Crystal, Space group, Case, Theory, Remark, Result
an O vacancy in amorphous Ga2O3, -, mean over sites, HSE06 hybrid DFT, a learned potential made the glass; not checked against measurements; the RPA puts such levels lower in energy, "trap depth Ec − Et (0/2+) 0.50 eV; +2/0 defect level depth below the conduction band edge (positive = below EC), after any hop to a lower-energy site in each charge state 0.33 eV"
"hydroxylated monoclinic-phase HfO2 (-111), OH site density 2.3 per nm² terminal plus 2.3 per nm² bridging", -, "reaction O-H* + SiH2(NEt2)2 → O-SiH2(NEt2)* + HNEt2 (first ligand exchange), 1.31 nm² cell", ωB97M-V//r2SCAN+rVV10, "r2SCAN+rVV10 missed its lab check on barriers; a barrierless path may exist; a higher saddle may lie on the way; a lower path may exist; the path ends above the lowest product, and the step's own rise may be far lower; the reference surface relaxed to a lower form", "energetic span of the reaction path, desorption included (largest rise from any state to a later one) 1.13 eV"
ZnO (P63mc) with Ti on 1.39% of the Zn sites (5.9×10²⁰ cm⁻³), -, "periodic array of neutral dopants, at the undoped r2SCAN lattice, no spin-orbit coupling", r2SCAN meta-GGA, not checked against measurements, no. of mobile electrons per dopant atom 2
reaction AlH3(N(CH3)3)* → AlH2(N(CH3)3)* + H* on Al-terminated RuAl(100) precovered with 2.5 Me-amd per nm², -, "1.61 nm² cell, Me-amd: N,N'-dimethylacetamidinate", harmonic transition-state theory on optB88-vdW//rev-vdW-DF2, "the same calculation in rev-vdW-DF2 missed its lab check on clean surfaces' barriers; may be too fast, as any rise to the separated fragments isn't counted", log10 of the forward rate coefficient in s⁻¹ at 200 °C 5.1; log10 of the forward rate coefficient in s⁻¹ at 300 °C 6.5; log10 of the forward rate coefficient in s⁻¹ at 400 °C 7.5
initially clean α-Al2O3(1-102) surface after adsorption of 6.6 HF molecules per nm², -, 1.22 nm² cell, RPBE//r2SCAN+rVV10, -, "shift of the vacuum level from the unmodified surface, relative to the potential deep in the slab 2.03 eV"
a-InZnO (In:Zn = 1:1), -, "Zn atom (bonded to 4 O at 1.91 to 2.16 Å), defect-free, quenched sample 7", r2SCAN with semicore states, such values missed their lab check; a learned potential made the glass, ⁶⁷Zn C_Q 25.7 MHz
native O atom near the interface of SiO2 on Si(110), -, "0.7 Å into the amorphous SiO2 from interface 1, total charge +1, reaction: H in a bond of the channel → H on the interface's O", HSE06 + transition-state theory with a kT/h prefactor, one path at one site in one model; the reactants have a lower arrangement; not checked against measurements, "log10 kf (kf in s⁻¹, ZPE-corrected) at 125 °C -3.3; log10 kf (kf in s⁻¹, ZPE-corrected) at 400 °C 3.6"
α-cristobalite SiO2(101) with 2.4 OSiMe3 and 2.4 OH per nm², -, "reaction O-H* + WF6 → O-WF5* + HF (first ligand exchange), 1.63 nm² cell", transition-state theory on HSE06-D3(BJ)//r2SCAN+rVV10, r2SCAN+rVV10 missed its lab check on barriers, log10(kf/s⁻¹) at 300 °C starting from the adsorbed pre-reaction complex 2.1; log10(kf/s⁻¹) at 400 °C starting from the adsorbed pre-reaction complex 3.5
a-InGaZnO4 at a low density of 4.75 g/cm³, -, "O atom (of a hydroxyl; neighbours Ga at 1.81 Å (which has 4 O), Zn at 1.98 Å (4 O); H at 0.966 Å; 0.97 Å from the defect) at interstitial H (charge +1; as a hydroxyl; nearest metals Ga at 2.4 Å, Zn at 2.6 Å, Ga at 3.2 Å, In at 3.2 Å and Ga at 3.4 Å), 1 eV broadening, energy scale calibrated to ZnO's measured peak", LAK with a full core hole on r2SCAN geometries, not checked against measurements; a learned potential made the glass; includes a lasting rearrangement of the glass, cross section at the 1st of 3 maxima in the O K-edge NEXAFS spectrum 1.27 Mb; peak absorption cross section at the oxygen K edge (2nd peak out of 3) 1.27 Mb; maximum cross-section of the 3rd of 3 peaks in the O K-edge absorption spectrum 0.55 Mb
a-GaZnO (Ga:Zn = 5:1), -, "Ga atom (bonded to 4 O at 1.79 to 1.89 Å) (the higher in coupling of 2 such), defect-free, quenched sample 8", r2SCAN with semicore states, such values missed their lab check; a learned potential made the glass, ⁷¹Ga quadrupole coupling constant (C_Q) 15.0 MHz
"La-doped ferroelectric HfO2 (Pca21, 12.5% cation substitution, 3.12% of O sites vacant for charge compensation) with dopants filling adjacent (001) cation planes one after another", -, "stress-free, Hf28La4O62 cell, single domain, axis 1 the long one and 3 along the polarization as counted from fluorite", r2SCAN meta-GGA, not checked against measurements; the polar phase is strongly distorted, "piezoelectric strain constant d33 -1.8 pm/V; piezoelectric strain constant d31 -0.8 pm/V; piezoelectric strain constant d32 -1.4 pm/V; piezoelectric strain constant d15 -0.1 pm/V; piezoelectric strain constant d24 6.2 pm/V; piezoelectric strain coefficient d33,f of a laterally clamped film, along c -2.60 pm/V"
clean Ge(100)-p(2×2) with buckled dimers, -, "Ti atom (in C6H18N3Ti; bonded to 3 N, and to Ge of the surface) of the adsorbed product of the step Ti(NMe2)4 → Ti(NMe2)3* + NMe2*, coverage 0.78 per nm²", PBEsol ΔSCF on r2SCAN+rVV10 geometries, "its lab check passed, but had no case like this; its calibration, in a metal, may not carry over; the product may have lower forms; less sure, as electrons probably drifted into a level that the hole pulls down; less sure for a transition metal in a compound", "Ti 2p3/2 binding energy (referenced to the vacuum level of the adsorbate-free surface, calibrated to one measured line) 460.14 eV"
iPrOH adsorbed on bare bixbyite In2O3(111), -, "coverage 0.56 per nm², intact", ωB97M-V//r2SCAN+rVV10, -, adsorption energy (negative if bound) -1.33 eV
a-InZnO (In:Zn = 1:3), -, "In atom (bonded to 5 O; to 6 O without the defect; 2.69 Å from the defect) at an O vacancy holding one H (charge +1; as H on metal; the missing O was bonded to 3 In and 1 Zn; nearest metals In at 2.0 Å, In at 2.3 Å, Zn at 2.6 Å, In at 2.7 Å and In at 3.6 Å)", LAK on r2SCAN geometries, "such values missed their lab check, which had only other elements; a learned potential made the glass", ¹¹⁵In NMR quadrupolar coupling parameter C_Q 207 MHz
cubic yttrium oxide, -, "Ca-on-Y substitution next to a Zr-on-Y substitution, charge -1, spin 1/2, on the Y site with 6 O at a mean 2.28 Å and the Y site with 6 O at a mean 2.28 Å, about C1 symmetry", HSE06 hybrid DFT, -, total calcium spin population 0.00 electrons; total oxygen spin population 0.40 electrons; total yttrium spin population 0.37 electrons; total zirconium spin population 0.23 electrons
SiF3N(CH3)2* → SiF2N(CH3)2* + F* on the Si-terminated Mo5Si3(110) surface, -, -, harmonic transition-state theory on r2SCAN+rVV10//rev-vdW-DF2, the same calculation in rev-vdW-DF2 missed its lab check on barriers, "log10 of the forward rate coefficient in s⁻¹ at 200 °C 2.2; log10 of the forward rate coefficient in s⁻¹ at 300 °C 3.6; log10 of the forward rate coefficient in s⁻¹ at 400 °C 4.6; log10 of the reverse rate constant in s⁻¹ at 300 °C, per site at unit coverages 0.2; base-10 logarithm of the reactive sticking coefficient at 300 °C -8.7"
gas-phase dissociative ionization e⁻ + HfCl2(OiPr) → HfCl(OiPr)⁺ + Cl + 2 e⁻, -, -, CCSD(T)//ωB97X-D3(BJ), not checked against measurements, 0 K thermochemical threshold energy 11.85 eV
"breaking of the Ga-N bond in a cluster model of GaN, Ga(OH)F(H2O)-NHGa(OH)2(H2O), on reaction with HCl in the aqueous phase", -, "3 further explicit waters, etchant at 1 mol/L, its parts already together, a path on which the metal first binds the new group", PBE0-D3(BJ)/SMD//B3LYP-D4, "this method missed its lab check; the metal has fewer neighbors than in many solids, so may react far more easily than its film; the metal may hold too few waters; ωB97M-V's barriers on metals are below measured ones; forms with a further bridge, which can be much lower, were left out", maximum Gibbs energy rise from the reactants or any minimum to a later transition state at 25 °C 60.3 kJ mol⁻¹; log10 of the Eyring rate constant per bond (s⁻¹) at 25 °C and 1 M preassociated etchant 2.2
vitreous La2Si2O7, -, "one H2O molecule, at one cell's bottleneck, in a ring of 2 La, 3 Si and 5 O atoms, centred 1.6 Å from the nearest atom of the undisturbed glass, closest contact H to O 1.39 Å", rev-vdW-DF2 on r2SCAN+rVV10 geometries, "not checked against measurements; a learned potential made the glass; bonds of the glass change; for the intact gas, which may also react with the glass; a lower path may be missing", "Ea for permeation (highest transition state on the easiest route through the glass vs. the free gas) 1.14 eV; diffusion barrier (highest point on the lowest-barrier path through the glass, relative to the lowest-energy site) 2.02 eV"
antipolar orthorhombic Pbca Hf0.25Zr0.75O2 with a scandium cation fraction of 6.25% and a compensating oxygen-vacancy concentration of 1.56% of O sites, -, "stress-free, one quasi-random Zr23Hf7Sc2O63 cell", DFT-LDA, not checked against measurements, total energy relative to the ferroelectric orthorhombic phase (Pca21) -11.3 meV per formula unit
a 2-atom Mn cluster on Al(111), -, lowest flat-lying form, r2SCAN+rVV10, its magnetic state differs between methods, "min. d(Mn–Mn), intracluster 2.65 Å; shortest bond length to surface Al 2.58 Å; net Hirshfeld spin moment of the cluster 0.0 μ_B; E_adh (vs. isolated cluster at its as-adsorbed geometry, positive if bound) 4.12 eV"
an As vacancy near the interface of pseudomorphic In0.5Al0.5As on In0.5Ga0.5As(001), -, "0.7 Å into the In0.5Ga0.5As from interface 1, at a site bonded to 1 Al + 1 Ga + 2 In", HSE06 hybrid DFT, one site in one model; one charge is only metastable; this method missed its lab check; includes rebonding, "vertical CTL from q = -1 to q = -2 with respect to the In0.5Ga0.5As VBM 1.56 eV; reorganization energy in the final charge state, q = -1 → -2 0.37 eV; vertical CTL from q = -2 to q = -1 with respect to the In0.5Ga0.5As VBM 0.72 eV; reorganization energy in the final charge state, q = -2 → -1 0.46 eV; ΔQ (-1/-2) 7.7 amu^½ Å"
a-GaZnO (Ga:Zn = 1:5), -, "O atom (bonded to 4 Zn; 3.25 Å from the defect) at an O vacancy (charge 0; the missing O was bonded to 4 Zn; nearest metals Zn at 1.6 Å, Zn at 1.7 Å, Zn at 1.7 Å, Zn at 2.0 Å and Zn at 3.1 Å)", r2SCAN meta-GGA, such values missed their lab check; a learned potential made the glass, C_Q (e²qQ/h) of ¹⁷O 2.64 MHz; quadrupole asymmetry parameter η 0.73
cadmium sulfide, P6_3mc, "wurtzite structure, in tension along [10-10], other stresses relaxed", r2SCAN meta-GGA, -, volumetric strain at a tensile strain of 15% 3.1 %; volumetric strain at a tensile strain of 17.5% 3.4 %; volumetric strain at a tensile strain of 19.4% 3.4 %; volumetric strain at a tensile strain of 20% 3.1 %; volumetric strain at a tensile strain of 20.3% 3.0 %
"breaking of the Sc-N bond in a cluster model of ScN, Sc(OH)F(H2O)-NHSc(OH)2(H2O), on reaction with H3PO4 in the aqueous phase", -, "3 further explicit waters, etchant at 1 mol/L, a path on which the metal first binds the new group", ωB97M-V/SMD//B3LYP-D4, "this method missed its lab check; the change with temperature is unreliable; the metal has fewer neighbors than in many solids, so may react far more easily than its film; the metal may hold too few waters; ωB97M-V's barriers on metals are below measured ones; forms with a further bridge, which can be much lower, were left out", "maximum Gibbs energy rise from the reactants or any on- or off-path minimum to a later transition state at 80 °C 55.2 kJ mol⁻¹; log10 k (Eyring, per bond, k in s⁻¹, 80 °C, 1 M etchant) 4.7; maximum Gibbs energy rise from the reactants or any on- or off-path minimum to a later transition state at 160 °C 56.4 kJ mol⁻¹; log10 k (Eyring, per bond, k in s⁻¹, 160 °C, 1 M etchant) 6.2"
single interstitial Ru atom in a-GeO2, -, "charge -1, mean over cells' lowest sites", r2SCAN meta-GGA, a learned potential made the glass, net Bader charge of Ru 0.69 e; total spin moment M_tot 1 μ_B
"O-covered Mo(110) (0.50 ML, threefold sites, 2×1)", -, "Co atom (in C12H10Co2O6; bonded to 4 C and Co, and to 2 Mo of the surface) of reacted dicobalt hexacarbonyl tert-butylacetylene (rearranged), coverage 0.55 per nm²", PBEsol ΔSCF on r2SCAN+rVV10 geometries, "its lab check passed, but had no case like this; its calibration, in a metal, may not carry over; other products may be lower; less sure for a transition metal in a compound", "Co 2p3/2 binding energy (referenced to the Fermi level, calibrated to one measured line) 779.83 eV"
hydroxylated (0001) surface of wurtzite ZnO with 5.6 bridging OH groups per nm², -, "C atom (bonded to 3 H and C; C-C 1.50 Å) of intact adsorbed acetylacetone (enol), coverage 0.92 per nm²", PBEsol ΔSCF on r2SCAN+rVV10 geometries, "the slab has an unscreened polarization field; the slab's own field lowers the top's lines by roughly 0.2 eV against the substrate's; at best metastable, as a reacted form is lower; a bond of the surface opens", "C 1s binding energy (referenced to the vacuum level of the adsorbate-free surface, calibrated to one measured line) 288.40 eV"
TiSi, Pnma, He migration by the interstitial mechanism, r2SCAN+rVV10 on rescaled r2SCAN geometries, not checked against measurements, activation energy for migration along [010] neglecting zero-point energy 0.35 eV; ZPE-corrected migration barrier in the [010] direction (ZPE from r2SCAN) 0.36 eV
titanium substituting for cobalt at the coincidence interface between Si-terminated CoSi2(111) and Si-terminated 3C-SiC(111), -, "one solute atom per 1.10 nm², matched at 9:13 surface cells, rotated by 13.9°, SiC strained by 1.5% and 1.5%", r2SCAN meta-GGA, "this method missed its lab check; an idealized interface, with no sites tried inside the SiC; may depend strongly on the coverage", "effect of solute on work of separation, per solute atom, Rice-Wang (positive = cohesion-enhancing, negative = embrittling), CoSi2-side fracture surface carrying the solute -0.11 eV; change in work of separation per unit area, solute on the CoSi2 fracture surface -0.02 J m-2"
the reaction SiHCl3* → SiHCl2* + Cl* on Si-terminated TaSi2(10-12) precovered with 7.9 CH3 per nm², -, 1.53 nm² cell, harmonic transition-state theory on rev-vdW-DF2, "this method missed its lab check on clean surfaces' barriers; the surface itself rearranges; the layer rearranges into a higher form than its reference, and a lower one may exist; an adsorbed state may be short-lived; the layer has a lower arrangement that the search missed; the barrier may be too high, as the path starts above the reactants' lowest state; the barrier may be too low, as DFT didn't follow the whole path", "log10 of the reverse rate constant in s⁻¹ at 300 °C, per site at unit coverages -4.3"
osmium, P6_3/mmc, Fe substitutional, RPBE on r2SCAN geometries, not checked against measurements, solution energy of Fe relative to bulk Fe 0.27 eV